Compound & Symmetry & Case & Functional & Remark & Result \\
\hline
(001)-oriented Sc$_{2}$InN surface & Cmcm, No. 63 & 6.7 Å thick & MS1 & doubtful: it includes the strain energy of another functional's geometry & surface energy 1.05 J/m2 \\
(110)-oriented Zr$_{5}$Zn surface & P4/mmm, No. 123 & 8.9 Å thick & r²SCAN+rVV10+SOC & - & density of states within about 0.2 eV of the Fermi level 1.463 states/eV per atom \\
In$_{4}$SSe$_{2}$Te$_{3}$ & Cm, No. 8 & Bi$_{Te}$ defect (site 1 of 3), 1/9 substitution & DFT-LDA & - & density of states within about 0.4 eV of the Fermi level 0.320 states/eV per atom \\
(0001)-oriented hexagonal tripotassium bismuthide surface & P6$_{3}$/mmc, No. 194 & 21.7 Å thick & HSE & - & electron affinity 2.02 eV \\
Pd2Ni & I4/mmm & (100) surface, 6.8 Å film & GGA-PBEsol & - & work function 4.68 eV \\
Mg$_{2}$NiGa$_{3}$ & Cmcm, No. 63 & - & GGA-PBEsol & without LO-TO splitting & highest zone-center phonon frequency 272 cm-1 \\
perovskite gadolinium nickelate & Pnma, No. 62 & - & PBEsol+DMFT & - & largest lasting moment of a d shell in the paramagnet 0.622 μB; largest instantaneous moment of a d shell 1.369 μB; mass enhancement of the quasiparticles 2.721 \\
Ga$_{2}$Al$_{10}$As$_{3}$P$_{5}$Sb$_{4}$ & Cm, No. 8 & - & optPBE-vdW & - & energy of mixing from GaAl5As4Sb2 and GaAl5P4Sb2 in the P3m1 structure 5.297 meV/atom \\
Ba3SrZr2S4Te4 & Amm2 & - & N12 & - & formation energy -1.59 eV/atom \\
La$_{6}$Al$_{2}$O & Fm-3m, No. 225 & La$_{Al}$ (q = 0) defect, 36 atoms per supercell & r²SCAN & - & density of states within about 0.4 eV of the Fermi level 1.089 states/eV per atom \\
(11-20)-oriented InSiO$_{3}$ surface & P-31m, No. 162 & 7.1 Å thick & r²SCAN+D4 & - & electron affinity 4.53 eV \\
CrRu3 & Imm2 & - & r²SCAN+rVV10 & - & density of states within about 0.4 eV of the Fermi level 0.929 states/eV per atom \\
geikielite (MgTiO3) & R-3 & Ir substituting for Ti, 1 in 8 & MACE-MPA-0 (machine-learned potential) & - & substitution energy 7.92 eV \\
(010)-oriented AgZnGaS$_{3}$ surface & Cm, No. 8 & 5.7 Å thick & GGA-PBEsol & - & electron affinity 4.20 eV \\
W$_{2}$TiSi$_{2}$C$_{5}$ & R3m, No. 160 & Ge$_{Si}$ defect (site 2 of 2), 1/8 substitution & r²SCAN+SOC & - & substitution energy 1.23 eV \\
RhPd$_{4}$ & R-3m, No. 166 & V$_{Pd}$ (q = 0) defect (next to 9 Pd and 3 Rh), 35 atoms per supercell & BEEF-vdW & - & density of states within about 0.4 eV of the Fermi level 1.681 states/eV per atom \\